[r2SCAN meta-GGA] bcc Ta(110) / bcc Mo(110) junction, bottom-up layer order, up to 2.4% applied strain, close-packed rows parallel (remark: an idealized interface): σ_Bader(Ta, bottom) = 2.3 e/nm², σ_Bader(Mo, top) = -2.3 e/nm²
[r2SCAN meta-GGA] bcc Ta(110) / C54 TiSi2(001) junction, layers listed bottom to top, 10:4 surface-cell match, strain up to 0.9%, close-packed rows of each crystal rotated 4° from those of the previous one, a < b < c setting (remark: an idealized interface): σ_Bader(Ta, bottom) = 2.3 e/nm², net Bader charge per unit area on the top TiSi₂ = -2.3 e/nm²